First-principles data

Q: What does HSE06@PBE give for GeSi3 (R3m)?
A: The calculated lowest direct bandgap is 1.776 eV.

Q: What does PET-OMat-S (machine-learned potential) give for the (010) surface of orthorhombic NiGe (Pnma) (5.1 Å film)?
A: The E_surf is 1.33 J m-2.

Q: What does PBEsol give for a sheet of Al6Te2SSe3?
A: The lattice parameter a is 6.588 Å and the distance between the outermost atomic planes is 5.143 Å.

Q: What does MACE-MPA-0 (machine-learned potential) give for a CoAgCu(010) slab (#11) (5.4 Å film)?
A: The E_surf is 1.16 J m-2.

Q: What does optB88-vdW give for gallium substituting for silicon (GaSi) (next to 3 Ni and 6 Pd) in PdNiSi (#157) (1 in 9) (remark: doubtful: it includes the strain energy of another functional's geometry)?
A: The substitution energy is 0.18 eV.

Task: estimate the PBE result for LaYTaNbO8 (#3).
Answer: calculated density 6.561 g/cm3, mean distance to the closest neighbouring atom 1.999 Å, lattice parameter a 5.235 Å, cell length b 5.640 Å, c-axis lattice parameter 5.432 Å and lattice parameter β (conventional cell) 96.44 degrees

Task: estimate the LDA result for a sheet of gray As (R-3m) (2 layers).
Answer: electron affinity 4.09 eV

Q: What does PBEsol give for a neutral vacant phosphorus site (VP) (next to 1 Al and 3 In) in AlIn5P2As3Sb (#1) (36-atom cell, from the pure elements) (remark: doubtful: it includes the strain energy of another functional's geometry)?
A: The formation energy is 2.50 eV.

Q: What does PBEsol give for a neutral vacant nickel site (VNi) in NiAs-type nickel bismuthide (32-atom cell)?
A: The average DOS within approximately ±0.4 eV of the Fermi level is 0.630 states/eV per atom.

Task: estimate the r2SCAN result for SnC2Si5 (#8).
Answer: calculated density 3.861 g/cm3, mean distance to the closest neighbouring atom 2.043 Å, lattice parameter a 15.14 Å, cell length b 3.036 Å, c-axis lattice parameter 5.326 Å and lattice parameter β (conventional cell) 95.81 degrees

Q: What does MACE-MPA-0 (machine-learned potential) give for SrPbHfTiO6 (I-4)?
A: The largest normal-mode wavenumber at the simulation cell's Brillouin-zone center is 770.8 cm^-1.

Q: What does PBE give for a Ti2CN(11-20) slab (#164) (9.0 Å film)?
A: The average DOS within approximately ±0.2 eV of the Fermi level is 0.606 states/eV per atom.

Q: What does PBEsol give for the (100) surface of Li2AgF6 (P42/mnm) (7.1 Å film)?
A: The mean distance to the closest neighbouring atom is 1.890 Å, the film thickness measured between the outermost atomic centers is 6.596 Å and the shortest nearest-neighbor distance is 1.779 Å.

Task: estimate the PBE result for indium substituting for cadmium (InCd) (next to 3 S and 1 Se) in Cd2SSe (#156) (1 in 18).
Answer: substitution energy 0.66 eV

Q: What does PBE give for YSc4AlN6 (C2/m)?
A: The formation energy per atom is -1.65 eV per atom.

Q: What does PBEsol give for arsenic substituting for germanium (AsGe) (next to 4 Si) in Ge2Si (#22) (under -1% of biaxial strain in the (110) plane ({100} on the underlying cubic axes), 5% As)?
A: The lattice parameter a is 5.551 Å, the cell length b is 5.661 Å, the c-axis lattice parameter is 16.58 Å, the average bond length at the dopant site (4 nearest neighbors) is 2.437 Å and the relative change in mean atomic volume is 0.195 %.